Crystal  Symmetry  Case  Theory  Remark  Result
titanium nitride  Fm-3m  freestanding 1.26-nm-diameter nanowire oriented along the [111] direction, 96 atoms per repeat, as Ti48N48, 300 K, current along the wire  PBEsol on rescaled r2SCAN geometries  not checked against measurements  ballistic conductance 5.14 G₀; ballistic conductance per cross-sectional area 0.325 ×10¹⁵ S/m²; ratio to the bulk's ballistic conductance per area 0.244; ratio to the bulk's conductivity (at the same constant relaxation time) 0.0622; share of the ballistic conductance in the majority spin channel 60 %
aluminum nitride  P6<sub>3</sub>mc  substitutional In on the Al site at a perfect basal ⟨a⟩ screw dislocation, Burgers vector 1/3⟨11-20⟩, line along ⟨11-20⟩, core structure: shuffle set, in the middle of a six-membered ring, one defect per 12.4 Å of line  dielectric-dependent r2SCAN hybrid on r2SCAN geometries  the same calculation in r2SCAN missed its lab check in Si  binding energy to the dislocation (positive if they attract, charge 0) 1.09 eV
monoclinic zirconia  P2<sub>1</sub>/c  C–Y defect pair (CO–YZr), charge +2, spin 1/2, on the O site with 3 Zr at a mean 2.09 Å, about C1 symmetry, nucleus: Zr with 7 O at 2.10 to 2.23 Å, 2.93 Å from the atom with the most spin  DD-PBE0 on HSE06 geometries  the isotropic part lacks core polarization  axial ⁹¹Zr hyperfine coupling b (A∥ = a + 2b) -2.24 MHz
amorphous SiO2 with 4.1 OH per nm²  -  reaction O-H* + O-AlBr2* → (O)2AlBr* + HBr (later ligand exchange; following O-H* + AlBr3 → O-AlBr2* + HBr; the grafted Al is bonded to one O and one OH of the surface), 1.45 nm² cell  RPBE//r2SCAN+rVV10  not checked against measurements; one patch of a glass that a learned potential made  reaction energy (to the separated products, at the best site found) 1.25 eV
gaseous AlMe2(GeH3)  -  name: (germyl)dimethylaluminium  binary-encounter-Bethe (BEB) theory on G0W0 levels//ωB97X-D3(BJ)  not checked against measurements  total electron-impact ionization cross section at 70 eV 15.0 Å²; total electron-impact ionization cross section at 100 eV 13.9 Å²; total electron-impact ionization cross section at 200 eV 10.4 Å²; total electron-impact ionization cross section at 500 eV 5.79 Å²; total electron-impact ionization cross section at 1000 eV 3.44 Å²
Si-C bond cleavage of the SiF<sub>3</sub>-CH<sub>2</sub>OH cluster by the OH⁻ anion in aqueous solution (pristine or plasma-exposed low-k film model)  -  3 further explicit waters, etchant at 1 mol/L, associative path  PBE0-D3(BJ)/SMD//B3LYP-D4  this method missed its lab check  Gibbs energy barrier at 25 °C (largest rise from the reactants or any minimum reached first) 135.8 kJ/mol; log10 of the Eyring rate per bond in s⁻¹ (25 °C, 1 mol/L of etchant) -11.0
HI* on Si-terminated tetragonal WSi<sub>2</sub>(112) with Cl* preadsorbed at 4.8 nm⁻²  -  1.24 nm² cell  optB88-vdW//rev-vdW-DF2  the same calculation in rev-vdW-DF2 missed its lab check on clean surfaces  adsorption energy (negative if bound) -0.24 eV
magnesium oxide  -  Sc–vacancy defect pair (ScMg–VMg), charge 0, spin 1/2, about Cs symmetry, nucleus: Mg with 6 O at 2.01 to 2.22 Å, 2.22 Å from the atom with the most spin  PBEsol on HSE06 geometries  HSE06, which gave the structure, may spread the hole too far  quadrupole coupling eQVzz/h of ²⁵Mg 2.48 MHz; net spin on the atom (in its Voronoi cell) 0.006 electrons
unmodified rhodium (111)  -  ordered monolayer of the amine C4H11N (R-NH2 → RNH2*, R = butyl), 4.6 molecules per nm², 2 per cell  rev-vdW-DF2  this kind of calculation missed its lab check; such changes were mostly too negative  change in work function on coating -3.13 eV
gas-phase dissociation Ru(CO)2(tBu-dad)⁺ → Ru(CO)2 + tBu-dad⁺  -  tBu-dad: 1,4-di-tert-butyl-1,4-diazabutadiene  ωB97M-V//ωB97X-D3(BJ)  not checked against measurements  dissociation energy at 0 K 5.51 eV
gallium nitride  -  Li–vacancy defect pair (LiGa–VN), charge 0, spin 1/2, about Cs symmetry, nucleus: Ga with 4 N at 1.93 to 1.99 Å, 5.27 Å from the atom with the most spin, mean of 2 alike  PBEsol on HSE06 geometries  this charge is never the stable one  quadrupole coupling eQVzz/h of ⁶⁹Ga 14.6 MHz; net spin on the atom (in its Voronoi cell) 0.005 electrons
rhombohedral lanthanum aluminate  R-3c  Li<sub>i</sub> migration, path: the lowest for long-range travel, charge +1  r2SCAN  not checked against measurements  migration barrier 0.71 eV
Cl<sub>2</sub>-induced oxidation in water of the In–P linkage in an In(OH)<sub>2</sub>(H<sub>2</sub>O)–PH<sub>2</sub> cluster representing InP  -  3 further explicit waters, etchant at 1 mol/L, multistep oxidation  r2SCAN-D4/SMD//B3LYP-D4  this method missed its lab check; a lower path may exist; the metal has fewer neighbors than in many solids, so may react far more easily than its film; the metal may hold too few waters; ωB97M-V's barriers on metals are below measured ones  Gibbs energy barrier at 25 °C (largest rise from the reactants or any minimum reached first) 10.6 kJ/mol; log10 of the Eyring rate per bond in s⁻¹ (25 °C, 1 mol/L of etchant) 10.9
a shorted capacitor of wurtzite Zn0.67Mg0.33O (0001) between B-ended TiB2(0001) electrodes  -  8 cation planes thick, ordered alloy with zigzag chains of the rarer cation, AlB2-type TiB2 strained to fit the film, abrupt single-domain model  PBEsol with a finer k-mesh on r2SCAN+rVV10 geometries  the same calculation in HSE06 missed its lab check; the electrode is strained by up to 7.3%; an electrode reconstructed; carriers spilled into the film in r2SCAN+rVV10, so barriers and fields reflect a pinned band edge, not the interface  electron barrier (interface that the polarization points away from) -1.11 eV; electron barrier (interface that the polarization points toward) 0.96 eV; hole barrier (interface that the polarization points away from) 2.70 eV; hole barrier (interface that the polarization points toward) 0.62 eV
β-Si<sub>3</sub>N<sub>4</sub>(0001) with NH<sub>2</sub> and NH coverages of 6.0 and 6.0 nm⁻²  -  band of the Si-N stretch of NH2 bonded to Si (mixed with the motion of the slab's own bonds; 5 modes per cell) at the reacting site before the step N-H* + Hf(NEtMe)4 → N-Hf(NEtMe)3* + HNEtMe, 1.5 nm² cell  PBEsol  not checked against measurements  infrared intensity (per cell, field normal to the surface) 81 km/mol
4H-SiC(000-1) with one H on each top C atom  -  etch step (*Si)3CH + OH(g) → (*Si)3C• + H2O(g) (OH• taking H), 0.98 nm² cell  HSE06-D3(BJ)//r2SCAN+rVV10 with a CCSD(T) cluster correction  not checked against measurements; its electronic state is in doubt; on the hexagonally stacked one of this polytype's two terraces; the gas has taken charge in one state, which semilocal DFT tends to put too low  adsorption energy before reaction (negative if bound) -0.08 eV
amorphous In-Ga-Zn-O (In:Ga:Zn = 1:4:1)  -  Ga atom (bonded to 4 O at 1.80 to 1.87 Å), defect-free, quenched sample 7  r2SCAN  such values missed their lab check; a learned potential made the glass  quadrupole coupling C_Q of ⁷¹Ga -18.2 MHz; field-gradient asymmetry η 0.27
Si<sub>3</sub>H<sub>8</sub>* → SiH<sub>3</sub>SiHSiH<sub>3</sub>* + H* step on Si-terminated t-MoSi<sub>2</sub>(112) at a (CH<sub>3</sub>)<sub>3</sub>CN precoverage of 2.4 nm⁻²  -  1.65 nm² cell  harmonic transition-state theory on RPBE//rev-vdW-DF2  the layer rearranges into a higher form than its reference, and a lower one may exist; the barrier may be too low, as DFT didn't follow the whole path  log10 of the backward rate constant in s⁻¹ (300 °C, per site at unit coverages) 3.2
amorphous In-Ga-Zn-O (In:Ga:Zn = 3:2:1)  -  O atom (neighbours Ga at 1.85 Å (which has 3 O), Zn at 1.93 Å (4 O), In at 2.11 Å (5 O); 3.3 Å from the defect) at an O vacancy holding one H (charge 0; as H on metal; the missing O was bonded to 2 In, 1 Ga and 1 Zn; nearest metals Zn at 1.9 Å, Ga at 2.0 Å, In at 2.5 Å, In at 3.0 Å and In at 3.6 Å)  r2SCAN  not checked against measurements; a learned potential made the glass; it may ionize in a larger cell; this form is never the stable one in HSE06  isotropic ¹⁷O hyperfine coupling -107 MHz; principal ¹⁷O hyperfine value (smallest in size) -98.0 MHz; principal ¹⁷O hyperfine value (middle in size) -98.0 MHz; principal ¹⁷O hyperfine value (largest in size) -126 MHz
gas-phase dissociation Co(CO)(NO)(py) → Co(CO)(py) + NO  -  py: pyridine  r2SCAN-D4//ωB97X-D3(BJ)  not checked against measurements  bond dissociation energy at 0 K 2.24 eV
OH⁻-mediated Si–Si scission of SiF<sub>3</sub>-Si(SiH<sub>3</sub>)(GeH<sub>3</sub>)<sub>2</sub> (a cluster representing SiGe) in aqueous medium  -  3 further explicit waters, etchant at 1 mol/L, associative path  r2SCAN-D4/SMD//B3LYP-D4  this method missed its lab check  Gibbs energy barrier at 25 °C (largest rise from the reactants or any minimum reached first) 40.6 kJ/mol; log10 of the Eyring rate per bond in s⁻¹ (25 °C, 1 mol/L of etchant) 5.7
beta-gallium oxide  C2/m  Zr–vacancy defect pair (ZrGa–VGa), charge -2, on the Ga site with 4 O at 1.84 to 1.87 Å, atom: O with 3 Ga at 1.89 to 1.94 Å, 2.0 Å from the defect  r2SCAN  -  Bader charge of O (ground state) -1.27 e; change in the Bader charge of O (from the perfect crystal) 0.04 e
layered hexagonal Al<sub>0.67</sub>Sc<sub>0.33</sub>N (layers constrained to be planar) co-doped with 2.08% Hf on the cation sublattice and 2.08% C on the anion sublattice  -  stress-free, one quasi-random Al31Sc16HfCN47 cell  PBEsol  not checked against measurements  lattice constant a 3.446 Å; lattice constant c 4.289 Å
yttrium and chlorine co-doped monoclinic ZrO<sub>2</sub> (P21/c) with cation-site and anion-site dopant fractions of 3.12% and 1.56% respectively  -  stress-free, one quasi-random Zr31YO63Cl cell  r2SCAN+rVV10  not checked against measurements  energy relative to the polar Pca21 phase -38.7 meV per formula unit
O vacancy with added N near the amorphous HfO<sub>2</sub>/amorphous InGaZn<sub>4</sub>O<sub>7</sub> interface  -  0.2 Å into the amorphous HfO2 from interface 1  HISS  one site in one model; the defect moves or rebonds away from this site; a lower structure may be missing; the passivant doesn't stay bonded at the defect; a nearby site is lower; a lower state of another sort isn't counted; includes a wider rearrangement of the stack; not checked against measurements  binding energy (positive if bound) relative to a free N atom (Fermi level at the VBM of amorphous InGaZn4O7) 9.11 eV; binding energy (positive if bound) relative to a free N atom (Fermi level at mid-gap of amorphous InGaZn4O7) 4.02 eV
amorphous In-Ga-Zn-O (In:Ga:Zn = 4:1:1)  -  O atom (bonded to 1 In, 1 Ga and 1 Zn; 3.70 Å from the defect) at an O vacancy (charge 0; the missing O was bonded to 2 In, 1 Ga and 1 Zn; nearest metals Zn at 1.7 Å, Ga at 1.7 Å, In at 2.4 Å, In at 2.4 Å and Ga at 3.3 Å)  LAK on r2SCAN geometries  such values missed their lab check; a learned potential made the glass  quadrupole coupling C_Q of ¹⁷O 5.09 MHz
OH-covered amorphous HfO<sub>2</sub> (6.7 nm⁻²) whose OH was then replaced by Br at 1.7 nm⁻²  -  recoil ejection of HfBr from the surface, kick along the outward normal to the group HfBr as a whole, which has 5 Hf-O bonds to the surface and whose Hf lies 2.58 Å below the highest atom, 1.19 nm² cell at 0 K, one trajectory after a recoil of 16.45 eV, the departing fragment being the kicked atoms with any ligands that hung on them, less any that have broken away  r2SCAN molecular dynamics  may be off, as the trajectory didn't conserve energy well; a learned potential made the glass  greatest force pulling the departing fragment back 7.58 eV/Å; rise of the departing fragment at the greatest force 1.19 Å
otherwise H-terminated diamond (110) surface  -  reaction H(g) + SiH3* → SiH2* + H2(g) (abstraction by a radical) at a surface C atom, a neighbouring C bears H, 1.07 nm² cell  ωB97M-V//r2SCAN+rVV10  r2SCAN+rVV10 missed its lab check on barriers; no saddle was found  overall barrier (largest rise from any state to a later one, desorption included) 0.07 eV
(V_O + F) near the interface of amorphous SiO<sub>2</sub> with overlying orthorhombic HfO<sub>2</sub>(100)  -  0.3 Å into the orthorhombic HfO2 from interface 1  HISS  one site in one model; shallow levels aren't counted  stable charge across the gap of orthorhombic HfO2 1 e
amorphous In-Ga-Zn-O (In:Ga:Zn = 1:3:6)  -  O atom (neighbours Zn at 1.90 Å (which has 3 O), Zn at 1.93 Å (3 O), Zn at 1.99 Å (4 O), Zn at 2.08 Å (4 O); H at 2.29 Å; 1.85 Å from the defect) at an O vacancy with one H 4.0 Å away (charge 0; as H on metal; the missing O was bonded to 1 Ga and 3 Zn; the metals nearest to the vacant site are Zn at 1.6 Å, Zn at 1.7 Å, Zn at 1.8 Å, Zn at 3.5 Å and Zn at 3.5 Å)  HSE06 on r2SCAN geometries  a learned potential made the glass; this form is never the stable one in HSE06  net s spin on the atom (in its PAW sphere) 0.006 electrons; net p spin on the atom (in its PAW sphere) 0.101 electrons
Sb/1T-PtSe<sub>2</sub> monolayer (single adatom)  -  unreacted with the surface  rev-vdW-DF2  the same calculation in r2SCAN+rVV10 missed its lab check; the intact adatom is only metastable  binding energy against the free atom (positive if bound) 0.83 eV
isolated slab with 6 metal-atom layers built from bulk non-polar Pbcn Hf<sub>0.5</sub>Zr<sub>0.5</sub>O<sub>2</sub> in the (100) orientation  -  indexed on a 4.9 × 5.7 × 5.2 Å cell, Hf and Zr in alternate planes, with 1 × (O replaced by NH) on each face per 30 Å² cell  PBEsol on r2SCAN+rVV10 geometries  not checked against measurements; it may have no barrier to the lower form; only metastable  surface energy (mean of both faces, relative to the crystal and free NH3 and H2O at 0 K) 2.42 J/m²; energy relative to the bulk monoclinic (P21/c) phase and free NH3 and H2O at 0 K 894.1 meV per cation